DFT results

r2SCAN gives Fe1 Ge3 in Cmce a ρ of 7.01 g cm⁻³, a decomposition energy ΔEd (compound minus competing phases) of 208 meV/atom, an atomization energy per atom of 3.89 eV/atom and a N(EF) of 0.38 per eV per atom.